| Compound | Space group | Theory | Remark | Result |
|---|---|---|---|---|
| CaAg(SeO4)2 | C2/m | DFT-r2SCAN | - | 4d orbital population per Ag atom (occupied states) 9.4; band center ε_4d − E_VBM of occupied Ag states -2.55 eV; 4p orbital population per Se atom (occupied states) 1.4; band center ε_4p − E_VBM of occupied Se states -5.85 eV; 2p orbital population per O atom (occupied states) 4.9; band center ε_2p − E_VBM of occupied O states -2.80 eV |
| Sr3Y2O6 | I4/mmm | DFT-r2SCAN | - | bandgap pressure coefficient αP 60.7 meV/GPa; calculated bandgap volume deformation potential αV -5.78 eV; calculated direct band gap deformation potential ∂Eg,dir/∂ln V -4.25 eV; bulk modulus 95.3 GPa |
| Tl6BrCl5 | C2/m | r2SCAN+rVV10 | - | energy above hull (E_hull) 39 meV per atom; cohesive energy Ec 2.98 eV atom⁻¹; density 6.27 g/cc; formation energy E_f calculated with spin–orbit coupling (SOC) -1.044 eV atom⁻¹ |
| AlSiP3 | Pnma | DFT-r2SCAN | - | shear modulus 68.3 GPa; modulus of elasticity 164 GPa; Poisson ratio 0.20; density 2.76 g/cc; bulk modulus 90.8 GPa; universal anisotropy index (5G_V/GR + KV/KR − 6) 0.12 |
| MoZnSn4 | I4/mcm | DFT-r2SCAN | metallic, and in good metals electrons carry most of the heat | Pugh ratio (K/G) 2.39; longitudinal wave speed cL 4.02 km/s; shear wave velocity 2.09 km/s; mean sound speed 2.34 km/s; Debye temperature TD 248 K; minimum lattice thermal conductivity 0.58 W/(m K) |
| NaTlWCl6 | P-31c | r2SCAN+U+rVV10 | - | maximum sphere-projected spin moment 1.27 μ_B |
| MgFe3(PO4)3 | P1 | r2SCAN+U | - | Curie-Weiss temperature θCW -48 K |
| Ba2LaFe3O9 | P-3m1 | r2SCAN+U | - | Pugh ratio (K/G) 1.76; longitudinal wave speed cL 6.61 km/s; shear wave velocity 3.76 km/s; mean sound speed 4.18 km/s; Debye temperature TD 540 K; minimum lattice thermal conductivity 1.5 W/(m K) |